DFT results

compound  system  functional  remark  stretched N-O bond length in the TS geometry (bond breaking) [angstrom]  ν‡ (magnitude of the imaginary frequency, fixed slab) [cm⁻¹]  total net Bader charge of the adsorbed species in the TS geometry [e]  zero-point energy contribution to the forward activation barrier [eV]
elementary step *NO → *N + *O on the Si-terminated (101̄2) surface of TaSi₂  -  rev-vdW-DF2  the surface itself rearranges  1.70  359  -2.13  -0.04
dissociation of adsorbed NO into adsorbed N and O on Si-terminated hexagonal MoSi₂(101̄1)  -  rev-vdW-DF2  -  1.80  390  -2.49  -0.03
NO* dissociation into N* + O* over Si-terminated IrSi(011) (axis order b < a < c)  -  rev-vdW-DF2  -  2.02  301  -2.03  -0.04
the reaction NO* → N* + O* on Ir(111) precovered with 9.7 O per nm²  1.03 nm² cell  rev-vdW-DF2  the barrier may be too high, as the path starts above the reactants' lowest state; the layer rearranges into a higher form than its reference, and a lower one may exist; the search may have missed a lower arrangement of the layer  2.09  356  -0.98  -0.07